First-principles data

Task: estimate the transition-state theory on optB88-vdW//r2SCAN+rVV10 result for the reaction HfCp(NMe2)3 → Hf(C5H5)(NMe2)2* + NMe2* (HfCp(NMe2)3 = (cyclopentadienyl)tris(dimethylamido)hafnium) at a full inhibitor layer of octylphosphonic acid (bound by OctPO3H2 → PC8H18O3* + ½ H2; 5.4 per nm²), less one molecule per cell, on bare W(110) surface (1.48 nm² periodic slab, gas held at 10 Pa) (remark: not checked against measurements; a surface atom is drawn up, over an unknown barrier; from a constrained structure, not a true saddle; the inhibitors move aside, over an unknown barrier; the reference layer relaxed to a lower form; with estimated vibrations).
Answer: log10 of the rate constant of the reaction from the adsorbed state in s⁻¹ (250 °C) -79.5